Compound; Space group; Method; Computed electronic band gap [eV]
Ca2Mg2ThGe3O12; Ibca; DFT-HSE06; 4.85
HfTi2AlC2; P63/mmc; DFT-r2SCAN; 0.00